DFT results

Calculations on a substitutional W dopant (W(Ge)) in diamond-cubic Ge [Fd-3m] (at the measured lattice, charge -1, spin 1/2, about D2d symmetry, nucleus: Ge with 4 Ge at 2.44 to 2.46 Å, 4.01 Å from the atom with the most spin, mean of 8 alike) with DD-PBE0 on HSE06 geometries (remark: the isotropic part lacks core polarization) yield an a_iso(⁷³Ge) of -1.89 MHz and an anisotropic ⁷³Ge hyperfine coupling constant b (A∥ = a + 2b) of -0.21 MHz.

Calculations on substitutional Y on the Ge site (Y(Ge)) in alpha-quartz GeO2 (charge 0, spin 1/2, about C1 symmetry, nucleus: Ge with 4 O at 1.70 to 1.77 Å, 4.03 Å from the atom with the most spin) with DD-PBE0 on HSE06 geometries (remark: a lower, rearranged state exists; the isotropic part lacks core polarization) yield an a_iso(⁷³Ge) of 0.85 MHz and an anisotropic ⁷³Ge hyperfine coupling constant b (A∥ = a + 2b) of -0.06 MHz.